{"compound": "rhombohedral Ge1 Sn1 (112̄0) surface", "space_group": "R3̄m, no. 166", "system": "8.6 Å film, hydrogen-capped", "method": "DFT-PBEsol", "slab thickness between the outermost non-H nuclei [Å]": 6.788, "smallest separation between two non-hydrogen atoms [Å]": 2.476}
{"compound": "rhombohedral C (101̄1) surface", "space_group": "R3̄, no. 148", "system": "4.0 Å film, hydrogen-capped", "method": "DFT-PBEsol", "slab thickness between the outermost non-H nuclei [Å]": 3.076, "smallest separation between two non-hydrogen atoms [Å]": 1.454}